We ran GGA-PBE on a (100)-oriented TaAsP surface (No. 12) (8.0 Å film) and found that its WF is 4.9 eV.
When the point defect Al_i⁰ in YInAlN3 (No. 156) (24-atom cell) is calculated with r²SCAN, the theoretical maximum bandgap in the neighbourhood of the Fermi energy is 1.229 eV and the theoretical electronic gap between occupied and empty levels is 0.000 eV.
We ran GGA-PBEsol on the point defect Cu_Ru⁰ in RuCuAl4 (No. 166) (24-atom cell, from the pure elements) and found that its defect formation enthalpy ΔH_f is 0.4 eV.
When a nanosheet of 1T-hafnium diselenide (3 layers) is calculated with GGA-PBEsol, the conduction-band effective mass is 0.32 m0.
When a nanosheet of Zr3TiSe8 is calculated with GFN1-xTB (tight binding) (remark: doubtful: the cell and its end members may not have kept one structure), the alloy formation energy referenced to the corresponding TiSe2 and ZrSe2 sheets is 16.24 meV/atom.
When a (110)-oriented PdSn4 surface (No. 68) (5.6 Å film) is calculated with WC, the WF is 4.3 eV.
We ran r²SCAN on a (11-20)-oriented wurtzite lithium chloride surface (13.7 Å film) and found that its ionization potential is 7.9 eV.
We ran HSE on the point defect Vac_S⁰ in a sheet of hafnium disulfide (36-atom cell) (remark: doubtful: the step to a band edge, which was taken from another method's bands, may not hold here) and found that its theoretical maximum bandgap in the neighbourhood of the Fermi energy is 2.103 eV and its theoretical electronic gap between occupied and empty levels is 0.181 eV.
We ran r2SCAN+rVV10 on a thin film exposing the (001) face of HfNi4As2 (about 8 Å thick (on the ordered crystal's own axes), with Fe for the outermost Ni) and found that its WF is 4.3 eV.
We ran rev-vdW-DF2 on a nanosheet of Hf3S4Se2 (No. 12) (1 layer) (remark: doubtful: it includes the strain energy of another functional's geometry) and found that its heat of formation is -1.6 eV atom⁻¹.
When the point defect Si_P in cristobalite-type boron phosphate (No. 82) (1 in 5) is calculated with optB88-vdW (remark: doubtful: it includes the strain energy of another functional's geometry), the substitutional energy is 0.9 eV.
When the point defect C_P in K4PCl (No. 166) (1 in 4) is calculated with PET-OMAD-S (machine-learned potential), the substitutional energy is 5.4 eV.
When In6Ga6S6TeSe5 (P31m) is calculated with LDA (remark: doubtful: it includes the strain energy of another functional's geometry), the heat of formation is -0.5 eV atom⁻¹.
We ran PET-OMAD-S (machine-learned potential) on Cd substituting for In in zinc-blende InP (F-43m) (1 in 16) and found that its substitutional energy is 0.7 eV.
We ran GGA-PBEsol on a (11-20)-oriented 2H-LiNbS2 surface (6.7 Å film) and found that its mean NN distance is 2.415 Å, its slab thickness between the outermost nuclei is 5.220 Å and its smallest interatomic separation is 2.366 Å.
When the point defect Se_i⁰ in CdZn4SSe4 (No. 8) (30-atom cell, from the pure elements) is calculated with MACE-MPA-0 (machine-learned potential), the defect formation enthalpy ΔH_f is 1.5 eV.
We ran revPBE+D3(BJ) on a (100)-oriented SrCdSi3 surface (No. 107) (4.6 Å film) and found that its WF is 3.8 eV.
We ran GGA-PBE on the (010) surface of PtNiGe2 (P21/m) (3.6 Å film) and found that its WF is 4.9 eV.
When a (100)-oriented Ca3H2I4 surface (No. 139) (4.5 Å film) is calculated with GGA-PBEsol, the EA is 3.7 eV.
When Ta3TiC4 (No. 12) is calculated with WC, the average DOS within approximately ±0.4 eV of the Fermi level is 0.311 states/eV per atom.
We ran LDA on YSc3In2P2N4 (No. 12) and found that its average DOS within approximately ±0.4 eV of the Fermi level is 0.159 states/eV per atom.
When a (110)-oriented surface of tetrataenite (NiFe) (8.7 Å film) is calculated with GGA-PBEsol, the mean NN distance is 2.439 Å, the slab thickness between the outermost nuclei is 6.966 Å and the smallest interatomic separation is 2.421 Å.
We ran MEAM (force field) on a (001)-oriented Mn2Fe3 surface (No. 71) (18.8 Å film) and found that its surface energy σ is 2.1 J/m².
When the point defect Vac_N⁰ (site 2 of 12) in In4YGaAl6N12 (No. 1) (24-atom cell, from the pure elements) is calculated with PET-OMat-S (machine-learned potential), the defect formation enthalpy ΔH_f is 2.9 eV.